DFT results

Task: estimate the EAM (force field) result for the (0 0 1) face of CoNiAl2 [Cmcm, No. 63] (6.1 Å film).
Answer: surface energy per unit area 2.56 J m-2

Q: What does DFT-PBE give for the (111) surface of diamond-cubic Ge [Fd-3m] (10.0 Å film, hydrogen-capped)?
A: The film thickness t between the outermost non-hydrogen atom centers is 7.364 Å and the shortest distance between non-H atoms is 2.482 Å.

Q: What does PET-OMAD-S (machine-learned potential) give for Ag4Cu3Al [Pmm2, No. 25]?
A: The compression modulus is 125 GPa.

Q: What does DFT-PBE give for Si substituting for Ga (site 1 of 2) in In2GaAs3 [P3m1] (1 in 6) (remark: doubtful)?
A: The substitutional energy is 1.06 eV.